* C-type chromium(III) metaphosphate [Cc, no. 9]: HSE06 theoretical energy band gap 5.21 eV
* PbIr2O6 [P-31m]: r2SCAN electronic density of states at the Fermi level N(E$_F$) 0.35 per eV per atom